Crystal; Case; Functional; Remark; WF of the uncoated surface [eV]
bare RuO2(110); ordered monolayer of the carboxylic acid C13H26O2 (R-COOH → RCOO* + H*, R = dodecyl, H* on a surface anion), 2.55 molecules per nm², 1 per cell; rev-vdW-DF2; "not checked against measurements; r2SCAN+rVV10's magnetism here may be an artefact"; 5.69
bare NiAl(110); ordered monolayer of the phosphonic acid C11H25O3P (R-PO(OH)2 → RPO3H* + ½ H2, R = undecyl), 4.33 molecules per nm², 1 per cell; optB88-vdW on rev-vdW-DF2 geometries; "not checked against measurements; noisy by about 0.05 eV"; 4.92
pristine (0001) facet of Ru; ordered monolayer of C6H6O (R-OH → RO* + ½ H2, R = phenyl), areal density 4.54 nm⁻², 2-molecule supercell; optB88-vdW on rev-vdW-DF2 geometries; "not checked against measurements; noisy by about 0.05 eV"; 5.32
bare WC(0001), ending in W; ordered monolayer of the thiol C10H5F17S (R-SH → RS* + ½ H2, R = 1H,1H,2H,2H-perfluorodecyl), areal density 3.42 nm⁻², 1-molecule supercell; optB88-vdW on rev-vdW-DF2 geometries; "not checked against measurements; noisy by about 0.05 eV"; 5.07
bare CoSi2(111), ending in a Si-Co-Si trilayer; ordered monolayer of the amine C12H27N (R-NH2 → RNH2*, R = dodecyl), areal density 4.1 nm⁻², 2-molecule supercell; optB88-vdW on rev-vdW-DF2 geometries; "not checked against measurements; noisy by about 0.05 eV"; 5.32
bare Ir(111); ordered monolayer of the carboxylic acid C3H6O2 (R-COOH → RCOO* + ½ H2, R = ethyl), 5.24 molecules per nm², 1 per cell; rev-vdW-DF2; not checked against measurements; 5.79
clean TiC(100) surface; ordered monolayer of the phosphonic acid C6H7O3P (R-PO(OH)2 → RPO3H* + ½ H2, R = phenyl), areal density 3.06 nm⁻², 2-molecule supercell; optB88-vdW on rev-vdW-DF2 geometries; "not checked against measurements; noisy by about 0.05 eV"; 4.70
bare W(110); ordered monolayer of the carboxylic acid C12H22O2 (R-COOH → RCOO* + ½ H2, R = undec-10-enyl), 3.54 molecules per nm², 1 per cell; BEEF-vdW on rev-vdW-DF2 geometries; not checked against measurements; 5.06
pristine (111) facet of Al; ordered monolayer of the phosphonic acid C6H7O3P (R-PO(OH)2 → RPO3H* + ½ H2, R = phenyl), areal density 4.84 nm⁻², 2-molecule supercell; rev-vdW-DF2; not checked against measurements; 4.26
pristine (111) facet of Ag; ordered monolayer of the phosphonic acid C4H11O3P (R-PO(OH)2 → RPO3* + H2, R = butyl), areal density 3.47 nm⁻², 1-molecule supercell; optB88-vdW on rev-vdW-DF2 geometries; "not checked against measurements; noisy by about 0.05 eV"; 4.77
pristine (111) facet of Pt; ordered monolayer of the phosphonic acid C11H23O3P (R-PO(OH)2 → RPO3H* + ½ H2, R = undec-10-enyl), areal density 5 nm⁻², 1-molecule supercell; r²SCAN+rVV10 on rev-vdW-DF2 geometries; not checked against measurements; 5.84
bare Pd(111); ordered monolayer of the carboxylic acid C7H6O2 (R-COOH → RCOO* + ½ H2, R = phenyl), 3.81 molecules per nm², 2 per cell; optB88-vdW on rev-vdW-DF2 geometries; "not checked against measurements; r2SCAN+rVV10's magnetism here may be an artefact; noisy by about 0.05 eV"; 5.58